Calculated properties

formula, case, theory, remark, thermochemical reaction threshold ΔE(0 K) [eV]
the gas-phase dissociative electron attachment e⁻ + BMe2(OEt) → BMe2⁻ + OEt, -, CCSD(T)//ωB97X-D3(BJ), not checked against measurements; a structure keeps a stray imaginary mode, 5.73
the gas-phase dissociative electron attachment e⁻ + Zn(NEtMe) → Zn + NEtMe⁻, -, PBE0-D3(BJ)//ωB97X-D3(BJ), not checked against measurements, -0.11
the gas-phase dissociative electron attachment e⁻ + SnCl3(OPh) → SnCl3 + OPh⁻, -, B2GP-PLYP-D3(BJ)//ωB97X-D3(BJ), not checked against measurements, 0.16
the gas-phase dissociative electron attachment e⁻ + BMe2(NCO) → BMe2⁻ + NCO, -, B2GP-PLYP-D3(BJ)//ωB97X-D3(BJ), not checked against measurements, 5.98
gas-phase ion-pair formation e⁻ + GeMe3(NHMe) → GeMe2(NHMe)⁺ + CH3⁻ + e⁻, -, r2SCAN-D4//ωB97X-D3(BJ), not checked against measurements, 8.99
gas-phase dissociative electron attachment e⁻ + SiMe3(OAc) → SiMe3⁻ + OAc, -, PBE0-D3(BJ)//ωB97X-D3(BJ), not checked against measurements, 4.25
reaction MoOF3(g) + e⁻ → MoF3⁻(g) + O(g), -, B2GP-PLYP-D3(BJ)//ωB97X-D3(BJ), not checked against measurements; a ground state's spin is unsure, 4.97
gas-phase ion-pair formation e⁻ + GeCl4(py) → GeCl4⁻ + pyridine⁺ + e⁻, py: pyridine, B2GP-PLYP-D3(BJ)//ωB97X-D3(BJ), not checked against measurements, 7.48
gas-phase ion-pair formation e⁻ + WO2(OH)(OtBu) → WO(OH)(OtBu)⁺ + O⁻ + e⁻, -, PBE0-D3(BJ)//ωB97X-D3(BJ), not checked against measurements, 12.75
gas-phase dissociative ionization e⁻ + MoOCl(NEtMe) → MoCl(NEtMe)⁺ (rearranged) + O + 2 e⁻, -, r2SCAN-D4//ωB97X-D3(BJ), not checked against measurements; a ground state's spin is unsure, 13.24
gas-phase dissociative electron attachment e⁻ + Mo(NtBu)2Me → Mo(NtBu)Me⁻ + NtBu, -, r2SCAN-D4//ωB97X-D3(BJ), not checked against measurements, 4.14
the gas-phase dissociative ionization e⁻ + Cu(OAc)2 → Cu(OAc) + OAc⁺ (rearranged) + 2 e⁻, -, B2GP-PLYP-D3(BJ)//ωB97X-D3(BJ), not checked against measurements, 10.64